Al$_5$GaAs$_6$ (#21), keeping the GaAl$_5$P$_6$ lattice by M08-HX -> computed smallest direct gap 3.847 eV
Mn$_2$CaP$_2$ (#164), uniaxial strain ∥ [0001]: +1.5% by HSE (remark: doubtful) -> V/N 21 Å³ per atom
AlPOSe$_3$ (#1) by GGA-PBEsol (remark: without LO-TO splitting) -> highest-frequency Γ mode without LO–TO splitting 932 cm-1
ZnCa$_2$O$_2$I$_2$ (#12) by PET-MAD-S 1.6 (machine-learned potential) -> lowest zone-center optical phonon frequency (negative if imaginary) 57.74 cm-1
In$_5$AsSb$_4$ (#119) by PET-MAD-S 1.6 (machine-learned potential) -> C$_{44}$ 29.68 GPa, ν$_{VRH}$ 0.291, calculated Vickers hardness (empirical relation) 3.353 GPa, polycrystalline longitudinal elastic wave velocity v$_l$ 3.664 km s⁻¹, polycrystalline shear wave velocity 1.988 km s⁻¹, Θ$_D$ (elastic) 204.7 K
MnAl2S2Se2 (P1) by r2SCAN+rVV10 -> maximum local spin moment 4.365 μ_B
SrBa$_4$O$_5$ (#87), [110]–[001] shear strain: +2.25% by rigid-ion Morse (force field) -> E(ε) − E(0) 0.591 meV atom⁻¹, shear stress 0.420 GPa
Al$_2$VZr (#123) by HSE -> ΔH$_f$ -0.3 eV per atom